rSCAN run on W2Ru5Co in Amm2, orthorhombic, Ta_W defect (site 1 of 2), site fraction 1/8 (remark: doubtful: it includes the strain energy of another functional's geometry) finished: substitution energy = -0.45 eV
r2SCAN run on Pt3Ag in P-6m2, hexagonal, Cu_Ag defect, site fraction 1/9 finished: substitution energy = -0.09 eV
SevenNet-0 (machine-learned potential) run on Hf2Pt3Ni3 in P6_3/mmc, hexagonal, Y_Hf defect (site 2 of 2), site fraction 1/12 finished: substitution energy = 0.54 eV
HSE06 run on Ta3Pt in Pm-3n, Pd substituting for Pt, 1 in 8 finished: substitution energy = 1.18 eV
PET-OMat-S (machine-learned potential) run on Y2Sc3InN6 in C2, monoclinic, As_N defect (site 1 of 3), site fraction 1/18 finished: substitution energy = 3.52 eV
r2SCAN run on rhombohedral Ba2BiTaO6, Y_Ta defect, site fraction 1/4 finished: substitution energy = 2.67 eV
r2SCAN+rVV10 run on PbBiO2Cl in P21/m, As substituting for Bi, 1 in 8 finished: substitution energy = 0.79 eV
HSE06 run on cubic perovskite strontium germanate, Ta_Sr defect, site fraction 1/8 (remark: doubtful: the cell isn't fully relaxed) finished: substitution energy = 3.62 eV
PET-MAD-S 1.6 (machine-learned potential) run on Mg4PdAg2 in R-3m, Hg substituting for Ag, 1 in 8 finished: substitution energy = -0.11 eV
PBEsol run on Pb3Sn2S3Se2 in Cm, monoclinic, As_Se defect (next to 6 Pb), site fraction 1/6 finished: substitution energy = 1.43 eV
PBEsol run on stannite Cu2HgSiTe4, Ni_Cu defect, site fraction 1/10 finished: substitution energy = 0.39 eV
r2SCAN run on Mg6PtIn2 in P31m, trigonal, Cd_In defect, site fraction 1/12 finished: substitution energy = 0.20 eV
PET-OMat-S (machine-learned potential) run on Cu2ZnSiSe4 in Pmn21, Ga substituting for Zn, 1 in 4 finished: substitution energy = 0.84 eV
BEEF-vdW run on phi-AgIn2, Ni_Ag defect, site fraction 1/8 finished: substitution energy = -0.03 eV
vdW-DF3-opt1 run on scandium(III) telluride in P-1, triclinic, Sb_Te defect (4-fold site), site fraction 1/18 (remark: doubtful: it includes the strain energy of another functional's geometry) finished: substitution energy = 1.56 eV
r2SCAN+rVV10 run on Fe3Co3PdNi9 in Pm, monoclinic, Pt_Co defect (next to 1 Co, 2 Fe, 7 Ni and 2 Pd), site fraction 1/6 (remark: doubtful: it includes the strain energy of another functional's geometry) finished: substitution energy = -0.25 eV
r2SCAN+D3(BJ)-ATM run on AgZn3InS5 in P1, triclinic, Bi_S defect (site 2 of 10), site fraction 1/20 (remark: doubtful: it includes the strain energy of another functional's geometry) finished: substitution energy = 3.49 eV
HSE06 run on discandium carbide in P-3m1, trigonal, Pt_Sc defect, site fraction 1/18 finished: substitution energy = 0.16 eV
LDA run on ScNi9Ge2 in P4/mmm, tetragonal, Sn_Ge defect, site fraction 1/8 (remark: doubtful: it includes the strain energy of another functional's geometry) finished: substitution energy = 0.84 eV
PET-OMat-S (machine-learned potential) run on TaWV2C4 in P2/m, Cr substituting for W, 1 in 4 finished: substitution energy = 0.02 eV
PET-OMat-S (machine-learned potential) run on Pt2Ni3 in R-3m, rhombohedral, Co_Pt defect, site fraction 1/14 finished: substitution energy = 0.04 eV
r2SCAN run on HgIn2Se2Te2 in C2, monoclinic, Zn_In defect (site 1 of 2), site fraction 1/10 finished: substitution energy = 0.90 eV
HSE06 run on Hf5Ge3 in P6_3/mcm, hexagonal, In_Hf defect (8-fold site), site fraction 1/20 finished: substitution energy = 2.22 eV
LDA run on 2H-tungsten diselenide, Si_W defect, site fraction 1/8 (remark: doubtful: it includes the strain energy of another functional's geometry) finished: substitution energy = 3.72 eV